Calculated properties

thermal ALD of Cu on Cu(111) from CpCu(P(CH₃)₃), then HCOOH, doses: 10 Pa for 2 s then 100 Pa for 10 s, with 5 s purges / a mean-field microkinetic model on RPBE//rev-vdW-DF2 (worse than guessing on published processes) (remark: this model missed its lab check; the precursor already loosens a ligand as it lands; the model has no sink for the precursor's carbon, so any that stays limits growth; no growth of Cu; that may be false, as this functional puts deposition too far uphill) / net GPC (Cu, 100 °C) 0.00 atoms/nm² / net GPC (Cu, 200 °C) 0.00 atoms/nm² / net GPC (Cu, 300 °C) 0.00 atoms/nm² / net GPC (Cu, 400 °C) 0.0098 atoms/nm²